DFT results

initially bare Mo(110), then modified (added S: 1.2 per nm²), recoil ejection of MoS from the surface, kick along the outward normal to the group MoS as a whole with ligands that it shared with its neighbours, which has 10 Mo-Mo and 3 S-Mo bonds to the surface and whose Mo lies 1.66 Å below the highest atom, 0.84 nm² cell at 0 K, one trajectory after a recoil of 10.77 eV; r2SCAN molecular dynamics; ΔE_pot(t = 173.78 fs): 8.02 eV; ΔE_pot(t = 178.03 fs): 8.22 eV; ΔE_pot(t = 233.24 fs): 9.06 eV
MgO(100) with 2 Cl substituted for each O at 5.7 per nm², from the bare surface, recoil ejection of MgCl from the surface, kick along the outward normal to the group MgCl as a whole with ligands that it shared with its neighbours, which has 5 Mg-Cl and 1 Cl-Mg bonds to the surface and whose Mg lies 1.42 Å below the highest atom, 1.41 nm² cell at 0 K, one trajectory after a recoil of 7.92 eV; r2SCAN molecular dynamics; ΔE_pot(t = 10.16 fs): 0.35 eV; ΔE_pot(t = 21.25 fs): 1.00 eV; ΔE_pot(t = 32.84 fs): 1.70 eV; ΔE_pot(t = 43.04 fs): 2.35 eV; ΔE_pot(t = 56.55 fs): 3.09 eV; ΔE_pot(t = 70.92 fs): 3.56 eV